With PET-OMAD-S (machine-learned potential), we obtain for orthorhombic TaAu intermetallic (No. 59) (remark: without LO-TO splitting) a maximum zone-center phonon frequency (no LO-TO splitting) of 157 cm-1.
Calculations on orthorhombic MoCu intermetallic (No. 51) with r²SCAN (remark: without LO-TO splitting) yield a maximum zone-center phonon frequency (no LO-TO splitting) of 256 cm-1.
Calculations on Sn2Si2CGe3 (Amm2) (at 8 GPa) with PBEsol (remark: without LO-TO splitting) yield a maximum zone-center phonon frequency (no LO-TO splitting) of 553 cm-1.
With MACE-MPA-0 (machine-learned potential), we obtain for LiKSO4 (I-4) (remark: without LO-TO splitting) a maximum zone-center phonon frequency (no LO-TO splitting) of 1056 cm-1.
With HSE06, we obtain for hcp Ru (No. 194) (+3% strain along [0001], no Poisson relaxation) (remark: without LO-TO splitting) a maximum zone-center phonon frequency (no LO-TO splitting) of 218 cm-1.
With HSE12s, we obtain for Cu2NbAs2 (P-3m1) (remark: without LO-TO splitting) a maximum zone-center phonon frequency (no LO-TO splitting) of 238 cm-1.
Calculations on cubic Pd₃Cd intermetallic (No. 221) with PET-MAD-S 1.6 (machine-learned potential) (remark: without LO-TO splitting) yield a maximum zone-center phonon frequency (no LO-TO splitting) of 203 cm-1.
Calculations on orthorhombic Hf₃AlN₂ (hafnium aluminum nitride) (No. 71) with PBEsol (remark: without LO-TO splitting) yield a maximum zone-center phonon frequency (no LO-TO splitting) of 551 cm-1.